DFT results

| Formula | Symmetry | System | Functional | Result |
|---|---|---|---|---|
| L12 Ni3Sn | #221 | Na_Sn defect, 1 in every 8 substituted | LDA | electronic density of states near the Fermi level (within about 0.4 eV) 1.032 states/eV per atom; total spin moment ms of the cell 0.003 μB; largest atomic spin magnetic moment 0.000 μB |
| Cd2S4SeZn3 | #119 | - | PBEsol | elastic constant C13 59.00 GPa; elastic constant C33 91.18 GPa; elastic constant C44 34.31 GPa; ν_VRH 0.338; longitudinal sound velocity vl (polycrystalline) 4.635 km/s; transverse elastic wave velocity in the polycrystal 2.296 km/s |